* C1 Hf4 N4 Zr1 (space group I4mm, no. 107), neutral C vacancy, 50-atom cell, μi = μi(pure element): PET-MAD-S 1.6 (machine-learned potential) E_form 2.0 eV
* Al3 Sr2 (space group Cmcm, no. 63): BLYP (remark: doubtful: it includes the strain energy of another functional's geometry) E_f -0.4 eV per atom
* Mg5Si3 (space group I4/mcm), Pb substituting for Mg (5-fold site), 1 in 40: PBEsol DOS near EF (about ±0.4 eV) 0.341 states/eV per atom
* La1 Ni2 P1 Sn1, (100) slab, slab thickness of about 11 Å, indexed in the ordered cell, La atoms nearest the surface replaced with Y: PBEsol DOS near EF (about ±0.2 eV) 0.704 states/eV per atom
* Ba3 Na1 O9 Ru2 (space group P-3m1, no. 164), neutral C interstitial, 30 atoms per supercell: PBEsol DOS near EF (about ±0.4 eV) 0.481 states/eV per atom
* Al3 Au2 Hf2 Ir1 Zr1 (space group Amm2, no. 38), (010) facet, film thickness 11.6 Å: MACE-MPA-0 (machine-learned potential) surface energy per unit area 1.7 J/m²
* Hg2Zn2SeTe3 (space group P-4m2), Sb substituting for Zn, 1 in 8: HSE06 calculated largest gap near EF 0.696 eV, calculated energy gap between occupied and unoccupied states 0.000 eV
* Mo1 O4 Zr1 (space group Cmmm, no. 65), (100) facet, film thickness 6.7 Å: HSE06 net magnetization 0.3 μ_B/atom
* Au1 Ba1 S3 Sc1 (space group Cmcm, no. 63), neutral S vacancy (3-fold site), 36 atoms per supercell: HSE06 calculated largest gap near EF 2.143 eV, calculated energy gap between occupied and unoccupied states 2.143 eV
* Al2 Ir1 Ru3 Ta2 (space group P4mm, no. 99), (110) facet, film thickness 6.5 Å: HISS calculated electronic band gap 0.0 eV
* Al3 As5 Ga1 In1 (space group Cm, no. 8), (010) facet, film thickness 8.1 Å: HSE06 electron affinity 3.9 eV
* ordered Sb2S0.5Te2.5, neutral Sb vacancy (site 3 of 4) in a sheet, 20 atoms per supercell: PBEsol vertical distance between the top and bottom atoms 7.305 Å, mean outward relaxation of the nearest neighbours around the defect -0.141 Å, greatest distance moved by any host atom 0.382 Å
* Mn2 Rh3 Sb1 (space group P-3m1, no. 164), (10-10) facet, film thickness 15.0 Å: PBEsol nearest-neighbor distance averaged over all atoms 2.552 Å, z_max − z_min of the slab's atomic positions 13.63 Å, smallest interatomic separation 2.405 Å
* Ru2PtNiAl4 (space group P4mm), (110) surface, 10.6 Å film: LDA (remark: doubtful: it includes the strain energy of another functional's geometry) surface energy per unit area 2.1 J/m²
* Fr2NaFeCl6 (space group Fm-3m), Mg substituting for Fe, 1 in 4: r2SCAN lattice parameter a 10.47 Å, average of the 6 shortest interatomic distances from the doping site 2.525 Å, ΔV_atom/V_atom 0.683 %
* Au5 Bi1 S4 (space group P-1, no. 2), (100) facet, film thickness 4.0 Å: PBEsol WF 5.3 eV
* As2 Hf2 Ir1 Rh1 (space group P-4m2, no. 115): LDA energy of mixing ΔE_mix (reference states: HfRhAs and HfIrAs, both in space group F-43m) 0.398 meV per atom
* Ca1 O3 Ti1 (space group R-3, no. 148), substitutional F impurity at the O site, site fraction 1/24: HSE06 lattice parameter a 5.297 Å, c-axis length 15.05 Å, mean shortest interatomic distance from the doping site 2.144 Å, ΔV_atom/V_atom 0.974 %
* Cd1 Mg2 Se3 (space group Cc, no. 9): MS0 (remark: doubtful) direction-averaged hole mass mh (harmonic mean) 0.513 m₀
* Au1 Ir2 Mg3 Y3, (10-10) slab, slab thickness of about 13 Å, indexed in the ordered cell, Y atoms nearest the surface replaced with Sc: PBEsol nearest-neighbor distance averaged over all atoms 2.715 Å, vertical distance between the top and bottom atoms 10.97 Å, nearest-neighbor distance between a substituted site and the rest of the film 2.551 Å
* CaPd2Zn2 (space group P4/mbm), Pt substituting for Pd, 1 in 12: PBEsol substitution energy -0.3 eV
* tetragonal WO3 (space group P4/ncc, no. 130), substitutional Pt impurity at the W site, site fraction 1/8: CAM-B3LYP (remark: doubtful: the cells may differ in a second way, such as a distortion that only some of them made, so their differences needn't come from the stated change) calculated largest gap near EF 3.981 eV, calculated energy gap between occupied and unoccupied states 3.981 eV; vs experiment: undoped WO3 (phase not stated): band gap = 2.8 eV (orthorhombic)
* Al1 Au1 (space group P-31m, no. 162), substitutional Sn impurity at the Al site, site fraction 1/18: r2SCAN+SOC DOS near EF (about ±0.4 eV) 0.195 states/eV per atom
* Bi1 C1 O3, isolated sheet: HISS calculated largest gap near EF 3.702 eV, calculated energy gap between occupied and unoccupied states 3.702 eV